According to a mean-field microkinetic model on rev-vdW-DF2 (worse than guessing on published processes), thermally activated ALD of Ir on iridium (111) with an IrCl(CO)3 half-cycle followed by the AlH3(N(CH3)3) half-cycle (doses: 10 Pa for 2 s then 100 Pa for 10 s, with 5 s purges) (remark: this model missed its lab check; the model has no sink for the precursor's carbon, so any that stays limits growth; no growth of Ir, with solid AlN favoured; that may be false, as this functional puts deposition too far uphill; not yet steady) has a net growth per cycle (GPC) of Ir at 100 °C of 0.041 atoms/nm².